Calculated properties

GGA-PBEsol run on W2CuAl5 (P-4m2) finished: magnetic moment per atom = 0.0 μB per atom
the study of a magnetic slab (r2SCAN) run on IrFeMn2 (F-43m, no. 216) finished: surface moment enhancement Δm of the element with the largest magnetic moment = 0.33 Bohr magnetons
r2SCAN+rVV10 run on Li2BaAs (Pmmn) finished: calculated Eg = 0.1 eV
r2SCAN+U ΔSCF, scaled to measurement run on YF3 (P-3c1, no. 165) finished: estimated E_abs (Ce³⁺, lowest 4f→5d) = 4.98 eV